DFT results

crystal, system, functional, remark, initial-state ΔBE(Zr 3d) vs. defect-free crystal (single atom at r = 2.8 Å from defect center) [eV], initial-state ΔBE(Zr 3d) vs. defect-free crystal (single atom at r = 3.2 Å from defect center) [eV], initial-state ΔBE(Zr 3d) vs. defect-free crystal (single atom at r = 3.5 Å from defect center) [eV], initial-state ΔBE(Zr 3d) vs. defect-free crystal (single atom at r = 4.5 Å from defect center) [eV]
zircon-type ZrSiO4, "complex of interstitial H and P replacing Si, net charge 0 e", r2SCAN meta-GGA, "such values missed their lab check, which had only other elements", 0.18, 0.08, -0.27, 0.17